Calculated properties

Compound & Space group & Case & Method & Remark & Result \\
\hline
monoclinic zirconium oxide & - & (N_O–V_O) defect complex, charge state +1, at two O sites coordinated by 3 Zr at 2.05–2.16 Å and 4 Zr at 2.15–2.27 Å, respectively & r²SCAN & - & Bader effective charge of an individual O atom at a distance of 3.3 Å from the defect center -1.35 e; Bader effective charge of an individual Zr atom at a distance of 3.3 Å from the defect center 2.60 e; Bader effective charge of an individual O atom at a distance of 3.4 Å from the defect center -1.31 e; Bader effective charge of an individual O atom at a distance of 3.9 Å from the defect center -1.35 e; Bader effective charge of an individual O atom at a distance of 4.0 Å from the defect center -1.36 e; Bader effective charge of an individual O atom at a distance of 5.0 Å from the defect center -1.33 e \\
AlN (aluminium nitride) & - & P_Al center, charge q = 0, n_def = 1×10²⁰ cm⁻³ & PBEsol (partly with r2SCAN force constants) + T-matrix and Boltzmann transport & the same calculation in r2SCAN missed its lab check & mean phonon relaxation rate due to defect scattering at 2 THz 4.3 ns⁻¹; mean phonon relaxation rate due to defect scattering at 3 THz 55 ns⁻¹; mean phonon relaxation rate due to defect scattering at 4 THz 320 ns⁻¹; mean phonon relaxation rate due to defect scattering at 6 THz 89 ns⁻¹; mean phonon relaxation rate due to defect scattering at 8 THz 120 ns⁻¹; mean phonon relaxation rate due to defect scattering at 12 THz 120 ns⁻¹ \\
gas-phase dissociation SnMe2(vinyl) → SnMe2 + C2H3 & - & - & CCSD(T)//ωB97X-D3(BJ) & not checked against measurements & D_0 2.01 eV \\
gas-phase dissociative ionization e⁻ + Zr(OMe)4(NH3) → Zr(OMe)4 + NH3⁺ + 2 e⁻ & - & - & ωB97M-V//ωB97X-D3(BJ) & not checked against measurements & thermochemical threshold at 0 K 10.65 eV \\
bixbyite In2O3 & Ia-3 & Mo on In's site, in its lowest form at each charge & HSE & the supercell may bias an open shell's anisotropy; not checked against measurements & biaxial strain coefficient of the defect formation energy ((001) plane, tensile positive), lowest value over all orientations, charge state +1, Fermi energy at the valence-band edge 45 meV/%; biaxial strain coefficient of the defect formation energy ((001) plane, tensile positive), highest value over all orientations, charge state +1, Fermi energy at the valence-band edge 48 meV/%; dE_f/dε for uniaxial stress ∥ [110] (ε > 0 in tension, q = +1, EF = E_VBM, min. over orientations) 5 meV/%; max. dE_f/dε over orientations (uniaxial stress ∥ [110], tensile ε > 0, q = +1, EF = E_VBM) 24 meV/% \\
AbA CaC AcA CaC AbA polytype of 5-layer WS2 & - & registry given bottom first, anions in caps & r2SCAN+rVV10 & not checked against measurements & ΔV (electrostatic potential averaged over atomic sites, layer 5 − layer 4, counted from the bottom) -60.5 mV; interlayer electron transfer from layer 4 up to layer 5 1.71 ×10¹² cm⁻² \\
OH-terminated α-cristobalite SiO2(101) bearing 4.9 single Si–OH groups per square nanometer & - & N atom (in CHNO; bonded to H and C, and to Si of the surface) of reacted HNCO (turned into CH2NO2 (with OH from the slab, on Si)), surface coverage 0.61 nm⁻² & HSE06 ΔSCF on r2SCAN+rVV10 geometries & not checked against measurements; other products may be lower & N 1s core-electron binding energy shift (ΔCEBE) relative to the N with bonded neighbours H and C in HNCO vapour -1.08 eV \\
P-doped silica glass (PSG, atomic P/Si = 1/8, Si32P4O74 supercell) & - & one NO molecule, closest guest–host pair N···O at 2.16 Å, in one cell's bottleneck, bounded by a ring of 7 Si, 2 P and 9 O and centred 1.5 Å from the nearest atom of the glass without the guest & r2SCAN+rVV10 & the glass is a bond-switching model; the search can miss sites where the gas takes an electron or reacts & diffusion jump length λ 1.6 angstrom; max. net displacement of a matrix atom in the diffusion jump 1.1 angstrom; energy barrier for that single jump from its higher-energy side at coarser settings 0.08 eV; Em of that single hop from its lower-energy site (coarser settings) 0.16 eV \\
C2H4 adsorbed on Ir(111)-(2×2)-O with 0.25 ML O in fcc hollows & - & non-dissociative adsorption, θ = 0.98 nm⁻² & vdW-DF2 & - & shortest interfacial C-Ir bond, adsorbate C to substrate Ir 2.29 angstrom \\
gas-phase dissociative ionization e⁻ + Rh(C5Me5)(C2H4) → Rh(C5Me5) + C2H4⁺ + 2 e⁻ & - & - & ωB97M-V//ωB97X-D3(BJ) & not checked against measurements & thermochemical threshold at 0 K 12.15 eV \\
gas-phase dissociative ionization e⁻ + SiH2(tBu) → SiH(tBu)⁺ + H + 2 e⁻ & - & - & ωB97M-V//ωB97X-D3(BJ) & not checked against measurements & thermochemical threshold at 0 K 10.55 eV \\
the gas-phase dissociative electron attachment e⁻ + SiH2(NHtBu) → SiH(NHtBu) + H⁻ & - & - & PBE0-D3(BJ)//ωB97X-D3(BJ) & not checked against measurements & thermochemical threshold at 0 K 1.62 eV \\